DFT results

When Al2S2Te in I41md is calculated with DFT-LDA, the static ε_r is 8.7.